Relaxed structures from a DFT study of Ta on Si's site at the Si core of the 30° Shockley partial in SiC (F-43m)

They can include metastable forms and reference structures, such as a clean host or a free molecule. Learned potentials proposed many of the starting structures, and made any amorphous part.

The defect in the dipole's cell (C288Si287Ta, net moment 1 μB), relaxed in r2SCAN:
576
Lattice="16.4965 -15.1155 0.7512 15.6266 15.1155 -0.6638 0 0 12.3218" pbc="T T T"
C 9.609 7.226 -0.269
Si 20.339 5.351 -0.164
C 20.32 7.23 -0.172
Si 11.406 7.85 -0.187
Si 22.09 7.864 -0.229
C 11.424 9.744 -0.168
Si 13.272 2.825 -0.087
Si 18.615 2.832 -0.072
C 13.223 4.71 -0.139
C 18.571 4.715 -0.12
Si 15.004 5.337 -0.118
C 14.987 7.224 -0.131
Si 16.767 7.851 -0.128
C 16.772 9.737 -0.106
Si 13.22 10.369 -0.11
Si 18.549 10.363 -0.125
C 18.57 12.248 -0.074
Si 11.667 0.3 0.044
Si 16.933 0.312 0.04
C 16.852 2.197 -0.048
C 13.271 12.262 -0.043
Si 15.072 12.898 -0.023
C 9.975 -0.362 0.116
C 15.173 -0.319 0.056
C 13.5 -2.834 0.168
Si 9.988 -2.251 0.229
Si 20.633 -2.199 0.198
C 22.52 -5.339 0.326
Si 8.252 -4.813 0.365
Si 24.318 -4.689 0.397
C 8.273 -2.993 0.359
C 24.328 -2.753 0.352
C 6.462 -5.388 0.451
Si 4.707 -2.233 0.545
Si 26.2 -2.207 0.634
C 4.738 -0.337 0.656
Si 3.052 0.319 0.741
C 31.697 -0.322 0.838
C 26.49 -0.361 0.872
Si 29.946 0.318 0.883
C 3.24 2.21 0.911
Si 5.06 2.819 0.974
Si 26.557 2.928 1.129
C 5.099 4.711 1.059
Ta 24.64 0.467 1.236
C 26.563 4.793 1.161
Si 6.905 5.315 1.193
Si 8.708 7.866 1.246
C 7.37 -0.501 1.258
C 8.786 2.144 1.319
C 24.779 2.488 1.276
C 10.526 4.7 1.332
Si 22.992 5.396 1.291
C 22.981 7.262 1.295
Si 10.566 2.808 1.388
Si 21.261 2.857 1.413
C 15.903 4.711 1.43
C 21.232 4.737 1.369
Si 12.314 5.332 1.385
Si 17.677 5.34 1.42
C 12.305 7.223 1.367
C 17.657 7.224 1.408
Si 14.093 7.851 1.406
Si 19.432 7.852 1.379
C 14.106 9.741 1.43
C 19.43 9.732 1.397
Si 15.893 10.369 1.445
C 14.18 2.195 1.478
C 19.51 2.206 1.474
Si 15.95 2.825 1.479
C 15.936 12.259 1.505
Si 17.723 12.895 1.493
C 22.914 -0.431 1.583
C 12.524 -0.325 1.623
C 17.839 -0.319 1.593
Si 9.002 0.269 1.572
Si 14.278 0.31 1.588
Si 19.591 0.321 1.573
C 14.411 -12.902 1.683
Si 16.192 -12.272 1.666
C 16.234 -10.383 1.728
Si 18.019 -9.758 1.741
Si 16.219 -4.719 1.742
C 16.17 -2.834 1.693
Si 12.608 -2.209 1.708
Si 17.939 -2.204 1.692
Si 12.703 -9.722 1.774
C 18.029 -7.87 1.766
C 12.696 -7.846 1.794
Si 14.468 -7.226 1.765
Si 19.814 -7.249 1.804
C 19.799 -5.364 1.787
C 14.446 -5.344 1.754
Si 10.887 -4.733 1.816
Si 21.582 -4.742 1.841
C 10.854 -2.851 1.781
C 21.529 -2.873 1.784
Si 7.359 -2.303 1.84
Si 23.305 -2.226 1.827
C 23.416 -7.891 1.924
Si 9.134 -7.243 1.895
C 9.124 -5.376 1.908
C 25.219 -5.338 1.973
Si 5.576 -4.762 2.007
C 5.59 -2.891 2.035
Si 27.026 -4.737 2.116
Si 5.8 0.274 2.113
C 27.068 -2.849 2.192
Si 28.886 -2.216 2.257
C 2.195 -0.326 2.274
Si 0.449 0.315 2.322
C 29.044 -0.321 2.407
Si 27.308 0.327 2.479
C 5.991 2.153 2.504
C 27.39 2.231 2.635
Si 25.658 5.389 2.728
Si 7.818 2.743 2.782
Si 23.889 2.951 2.841
C 7.814 4.661 2.77
C 23.868 4.811 2.824
Si 9.608 5.317 2.845
C 9.609 7.224 2.813
C 22.153 2.227 2.947
C 13.22 4.706 2.942
Si 20.341 5.353 2.917
C 14.987 7.223 2.949
C 20.322 7.233 2.909
Si 11.405 7.851 2.895
Si 22.093 7.871 2.853
C 11.422 9.746 2.915
C 11.483 2.183 2.97
C 16.853 2.197 3.032
Si 13.266 2.818 2.996
Si 18.615 2.832 3.009
C 18.573 4.717 2.96
Si 15.002 5.335 2.962
Si 16.769 7.852 2.952
C 16.778 9.74 2.974
Si 13.217 10.37 2.972
Si 18.559 10.368 2.955
C 13.262 12.263 3.04
C 18.602 12.259 3.004
C 15.188 -0.321 3.134
Si 11.584 0.302 3.137
Si 16.94 0.311 3.12
Si 22.187 0.328 3.089
Si 15.06 12.897 3.059
C 17.064 -12.905 3.197
Si 13.54 -12.263 3.245
Si 18.859 -12.276 3.21
C 13.509 -2.84 3.248
Si 15.269 -2.206 3.221
C 9.791 -0.343 3.217
C 20.451 -0.313 3.152
C 13.572 -10.373 3.298
C 18.906 -10.386 3.283
Si 20.702 -9.767 3.34
Si 15.35 -9.748 3.278
C 15.355 -7.861 3.301
Si 11.802 -7.233 3.348
Si 17.134 -7.237 3.303
C 11.785 -5.356 3.341
C 17.116 -5.35 3.291
Si 13.551 -4.722 3.295
Si 18.896 -4.725 3.31
C 18.843 -2.838 3.259
Si 9.944 -2.219 3.314
Si 20.616 -2.203 3.28
C 10.031 -7.862 3.408
C 20.719 -7.872 3.359
Si 22.515 -7.249 3.438
C 22.517 -5.345 3.408
C 24.317 -2.778 3.429
C 6.454 -5.371 3.533
Si 8.217 -4.734 3.452
Si 24.313 -4.696 3.481
C 8.179 -2.816 3.451
Si 4.769 -2.242 3.621
Si 26.163 -2.186 3.717
C 4.951 -0.349 3.712
Si 3.151 0.303 3.803
C 31.66 -0.323 3.924
Si 24.717 0.539 3.879
C 26.381 -0.304 4
Si 29.912 0.319 3.977
C 3.264 2.197 3.985
Si 5.076 2.809 4.047
C 5.106 4.706 4.133
Si 26.533 2.9 4.212
C 26.549 4.77 4.244
C 24.777 2.339 4.349
Si 6.907 5.315 4.27
Si 8.709 7.867 4.327
C 8.752 2.126 4.419
C 10.518 4.691 4.415
Si 22.988 5.398 4.377
C 12.303 7.22 4.447
C 22.979 7.263 4.378
Si 10.553 2.795 4.475
Si 21.26 2.851 4.492
C 15.903 4.71 4.51
C 21.23 4.733 4.451
Si 12.311 5.327 4.466
Si 17.677 5.34 4.5
C 17.657 7.223 4.488
Si 14.092 7.849 4.485
Si 19.431 7.851 4.46
C 14.107 9.739 4.508
C 19.428 9.73 4.481
Si 15.894 10.368 4.523
C 23.181 -0.277 4.618
C 14.182 2.194 4.556
C 19.506 2.206 4.557
Si 15.951 2.825 4.559
C 15.938 12.259 4.578
Si 17.725 12.896 4.564
Si 16.184 -12.27 4.748
C 12.531 -0.328 4.671
C 17.823 -0.32 4.684
Si 14.282 0.308 4.651
Si 19.57 0.319 4.663
C 14.4 -12.901 4.768
C 16.231 -10.38 4.809
Si 18.017 -9.752 4.823
C 18.031 -7.862 4.847
Si 14.464 -7.231 4.847
C 14.443 -5.347 4.837
Si 16.216 -4.721 4.824
C 10.855 -2.857 4.837
C 16.166 -2.836 4.777
Si 12.608 -2.213 4.776
Si 17.933 -2.205 4.776
Si 8.93 0.261 4.824
Si 12.693 -9.734 4.855
C 12.691 -7.854 4.877
Si 19.82 -7.238 4.885
C 19.812 -5.345 4.867
Si 10.887 -4.737 4.883
Si 21.601 -4.71 4.918
C 21.567 -2.815 4.857
Si 23.355 -2.145 4.887
C 23.417 -7.892 5.004
Si 9.134 -7.248 4.956
C 9.124 -5.381 4.954
C 25.219 -5.338 5.054
Si 5.572 -4.767 5.1
C 5.578 -2.9 5.148
Si 7.337 -2.296 5.101
Si 27.022 -4.727 5.195
C 27.055 -2.828 5.27
Si 28.874 -2.209 5.34
C 2.206 -0.323 5.317
Si 0.455 0.316 5.375
Si 5.724 0.291 5.365
C 28.992 -0.313 5.498
Si 27.23 0.341 5.577
C 5.959 2.178 5.603
C 7.343 -0.49 5.681
C 27.375 2.231 5.722
Si 25.654 5.387 5.807
Si 7.799 2.758 5.873
Si 23.894 2.904 5.898
C 7.809 4.67 5.852
C 23.878 4.778 5.892
Si 9.606 5.32 5.927
C 9.61 7.226 5.893
Si 22.09 7.863 5.933
C 11.5 2.184 6.049
C 22.157 2.227 6.024
C 13.223 4.709 6.022
C 18.57 4.716 6.042
Si 15.003 5.337 6.042
Si 20.338 5.349 5.998
C 14.987 7.223 6.029
C 20.32 7.228 5.99
Si 11.405 7.852 5.973
Si 16.767 7.85 6.032
C 11.424 9.749 5.989
Si 13.221 10.371 6.049
Si 18.549 10.363 6.035
Si 22.252 0.344 6.121
C 16.85 2.197 6.115
Si 13.272 2.824 6.074
Si 18.614 2.832 6.09
C 16.772 9.736 6.054
C 18.571 12.248 6.085
C 13.269 12.263 6.113
Si 15.07 12.898 6.134
C 15.17 -0.32 6.22
C 20.498 -0.305 6.201
Si 11.667 0.3 6.205
Si 16.929 0.311 6.204
C 17.067 -12.904 6.27
Si 13.527 -12.266 6.328
Si 18.864 -12.276 6.284
C 13.498 -2.836 6.33
C 18.854 -2.831 6.336
Si 15.262 -2.205 6.303
C 9.975 -0.363 6.278
C 13.567 -10.376 6.38
C 18.909 -10.385 6.357
Si 20.705 -9.768 6.416
Si 15.347 -9.749 6.359
C 15.355 -7.861 6.382
C 20.722 -7.87 6.437
Si 11.796 -7.231 6.428
Si 17.136 -7.235 6.384
C 11.775 -5.351 6.422
C 17.12 -5.347 6.372
Si 13.545 -4.721 6.376
Si 18.901 -4.719 6.39
Si 9.988 -2.252 6.391
Si 20.629 -2.189 6.352
C 10.022 -7.853 6.488
Si 22.517 -7.244 6.516
C 22.519 -5.335 6.486
Si 8.252 -4.814 6.526
C 8.273 -2.994 6.521
C 24.32 -2.762 6.505
C 6.461 -5.388 6.614
Si 24.314 -4.684 6.556
Si 4.708 -2.233 6.705
Si 26.148 -2.174 6.807
C 4.74 -0.337 6.815
Si 3.054 0.32 6.899
C 31.684 -0.321 6.992
Si 29.928 0.319 7.038
C 26.3 -0.284 7.099
C 3.241 2.211 7.071
Si 5.061 2.821 7.134
C 5.101 4.713 7.22
Si 26.524 2.896 7.291
C 26.545 4.767 7.326
C 7.37 -0.501 7.419
C 24.752 2.348 7.425
Si 6.906 5.318 7.353
Si 22.993 5.39 7.447
Si 8.71 7.871 7.406
C 8.787 2.144 7.48
Si 10.566 2.808 7.549
C 10.526 4.7 7.493
C 21.234 4.731 7.529
Si 12.315 5.332 7.544
C 12.306 7.223 7.526
C 22.982 7.258 7.455
Si 19.43 7.853 7.539
C 14.179 2.195 7.639
C 19.514 2.206 7.636
Si 15.949 2.826 7.641
Si 21.269 2.849 7.569
C 15.902 4.711 7.592
Si 17.675 5.341 7.581
C 17.656 7.225 7.569
Si 14.093 7.851 7.565
C 14.108 9.741 7.588
C 19.43 9.733 7.558
Si 15.894 10.369 7.604
C 23.089 -0.308 7.67
Si 9.002 0.269 7.733
Si 19.599 0.321 7.726
C 15.938 12.259 7.661
Si 17.724 12.895 7.651
C 14.404 -12.901 7.843
Si 16.188 -12.271 7.825
C 12.523 -0.325 7.785
C 17.844 -0.318 7.756
Si 14.277 0.31 7.75
Si 24.73 0.529 7.752
C 16.232 -10.381 7.888
Si 18.019 -9.754 7.902
Si 12.69 -9.736 7.936
C 18.032 -7.864 7.927
Si 14.464 -7.231 7.926
C 14.445 -5.347 7.915
C 19.811 -5.347 7.947
Si 16.219 -4.719 7.903
C 10.854 -2.853 7.942
C 16.172 -2.834 7.855
C 21.557 -2.823 7.937
Si 12.608 -2.21 7.87
Si 17.941 -2.203 7.854
C 12.69 -7.855 7.956
Si 19.82 -7.239 7.964
Si 10.886 -4.734 7.977
Si 21.598 -4.713 7.998
Si 7.359 -2.302 8.001
Si 23.335 -2.159 7.958
C 23.417 -7.887 8.084
Si 9.134 -7.247 8.055
C 9.123 -5.378 8.069
C 25.221 -5.332 8.131
Si 5.575 -4.76 8.167
C 5.59 -2.889 8.196
Si 27.028 -4.728 8.27
C 27.07 -2.835 8.339
Si 5.8 0.274 8.273
Si 28.889 -2.216 8.413
C 2.198 -0.325 8.429
Si 0.454 0.316 8.473
C 29.04 -0.321 8.559
Si 27.307 0.325 8.642
C 5.992 2.154 8.665
C 27.384 2.226 8.798
Si 7.818 2.744 8.943
C 7.815 4.662 8.93
Si 25.661 5.388 8.89
Si 23.891 2.952 8.991
C 23.876 4.804 8.977
Si 9.608 5.318 9.005
C 9.609 7.226 8.973
Si 22.092 7.874 9.01
C 11.483 2.183 9.132
C 22.164 2.229 9.112
C 13.219 4.706 9.103
C 18.572 4.718 9.12
Si 15.002 5.336 9.123
Si 20.339 5.355 9.074
C 14.987 7.224 9.11
C 20.321 7.235 9.067
Si 11.406 7.85 9.052
Si 16.768 7.853 9.113
C 11.425 9.744 9.068
C 16.777 9.741 9.135
Si 13.22 10.369 9.129
Si 18.558 10.369 9.116
Si 22.226 0.339 9.215
C 16.855 2.199 9.192
Si 13.265 2.819 9.157
Si 18.617 2.834 9.167
C 13.269 12.26 9.194
C 18.602 12.26 9.164
Si 15.066 12.897 9.215
C 15.19 -0.32 9.295
C 20.49 -0.308 9.298
Si 11.584 0.302 9.298
Si 16.943 0.313 9.28
C 17.066 -12.903 9.353
Si 13.535 -12.263 9.404
Si 18.861 -12.274 9.369
C 18.908 -10.383 9.443
Si 15.349 -9.748 9.438
C 13.51 -2.84 9.409
C 18.855 -2.831 9.419
Si 15.271 -2.205 9.382
Si 20.631 -2.194 9.438
C 9.79 -0.343 9.378
C 13.569 -10.374 9.459
Si 20.704 -9.763 9.5
C 15.355 -7.86 9.462
C 20.723 -7.865 9.519
Si 11.802 -7.234 9.509
Si 17.137 -7.234 9.464
C 11.785 -5.356 9.501
C 17.121 -5.346 9.452
Si 13.551 -4.722 9.456
Si 18.902 -4.719 9.471
Si 9.943 -2.219 9.475
C 10.031 -7.864 9.569
Si 22.518 -7.24 9.597
C 22.523 -5.33 9.566
Si 8.217 -4.733 9.612
Si 24.32 -4.68 9.634
C 8.179 -2.816 9.612
C 24.336 -2.75 9.582
C 6.454 -5.369 9.692
Si 4.769 -2.241 9.782
Si 26.189 -2.191 9.883
C 4.951 -0.348 9.873
Si 3.151 0.304 9.962
C 31.679 -0.323 10.073
Si 29.94 0.321 10.12
Si 24.792 0.528 10.122
C 3.264 2.198 10.144
C 26.444 -0.321 10.186
Si 5.076 2.809 10.207
C 5.106 4.707 10.292
Si 26.547 2.906 10.378
C 26.553 4.774 10.408
Si 6.908 5.316 10.43
C 24.787 2.346 10.512
Si 22.987 5.406 10.529
C 22.979 7.268 10.532
Si 8.709 7.869 10.486
C 8.752 2.126 10.579
Si 10.553 2.795 10.636
Si 21.26 2.861 10.648
C 10.518 4.691 10.576
C 21.23 4.74 10.605
Si 12.311 5.328 10.626
C 12.303 7.22 10.607
C 17.656 7.224 10.649
Si 14.092 7.849 10.646
Si 19.43 7.852 10.62
C 19.427 9.731 10.642
C 14.182 2.195 10.716
C 19.51 2.208 10.714
Si 15.952 2.826 10.719
C 15.903 4.711 10.671
Si 17.677 5.34 10.66
C 14.107 9.74 10.669
Si 15.894 10.369 10.684
C 15.938 12.26 10.739
Si 17.726 12.896 10.725
C 12.532 -0.327 10.831
C 17.835 -0.318 10.839
C 23.208 -0.278 10.779
Si 14.282 0.309 10.811
Si 19.584 0.323 10.812
C 14.407 -12.899 10.921
Si 16.189 -12.268 10.905
C 16.171 -2.834 10.937
Si 12.609 -2.212 10.937
Si 17.939 -2.204 10.936
C 16.234 -10.378 10.968
Si 18.019 -9.75 10.982
Si 12.697 -9.731 11.018
C 12.693 -7.852 11.039
C 18.033 -7.86 11.007
Si 14.466 -7.229 11.008
Si 19.822 -7.236 11.045
C 14.446 -5.345 10.998
C 19.816 -5.342 11.029
Si 10.888 -4.735 11.043
Si 16.219 -4.719 10.985
C 10.855 -2.856 10.997
C 21.576 -2.811 11.019
Si 23.366 -2.149 11.048
Si 8.929 0.261 10.985
Si 9.134 -7.244 11.116
C 9.125 -5.379 11.113
Si 21.605 -4.708 11.08
C 23.418 -7.889 11.162
C 25.221 -5.333 11.212
Si 5.572 -4.766 11.26
C 5.577 -2.899 11.309
Si 7.337 -2.295 11.262
Si 27.031 -4.74 11.351
C 27.078 -2.855 11.42
Si 28.896 -2.213 11.496
C 2.209 -0.323 11.477
Si 0.459 0.316 11.535
Si 5.723 0.291 11.527
C 29.069 -0.319 11.64
Si 27.334 0.327 11.711
C 7.342 -0.489 11.843
C 5.958 2.178 11.764
C 27.4 2.231 11.88
Si 7.798 2.758 12.034
C 7.809 4.67 12.012
C 23.875 4.806 12.042
Si 25.659 5.399 11.968
Si 23.895 2.94 12.057
Si 9.605 5.32 12.087
C 11.5 2.185 12.21
C 22.152 2.252 12.187
Si 22.233 0.368 12.264
C 17.069 -12.904 12.429
Si 18.864 -12.276 12.444
C 20.494 -0.306 12.361
Si 13.544 -12.261 12.486
C 13.576 -10.371 12.54
C 18.909 -10.385 12.518
Si 15.352 -9.747 12.519
C 15.358 -7.859 12.542
Si 17.137 -7.235 12.544
C 17.121 -5.347 12.532
Si 13.547 -4.718 12.536
C 18.856 -2.832 12.497
Si 15.264 -2.204 12.463
Si 20.706 -9.77 12.577
C 20.722 -7.872 12.598
C 10.024 -7.844 12.648
Si 11.799 -7.226 12.589
C 11.777 -5.347 12.582
Si 18.901 -4.722 12.551
Si 22.518 -7.247 12.676
